Calculated properties

Ba2Mg2ScBi4 (C2/m), (001) surface, 14.4 Å film by HSE06 -> density of states within about 0.2 eV of the Fermi level 0.114 states/eV per atom
(0001)-oriented NbW2 surface (P-3m1, no. 164), 11.0 Å thick by PBEsol -> density of states within about 0.2 eV of the Fermi level 0.883 states/eV per atom
HfZr2N (Immm), (010) surface, 8.8 Å film by HSE06 -> density of states within about 0.2 eV of the Fermi level 0.519 states/eV per atom
Hf2CSe (R3m), (11-20) surface, 10.1 Å film by r²SCAN -> density of states within about 0.2 eV of the Fermi level 0.319 states/eV per atom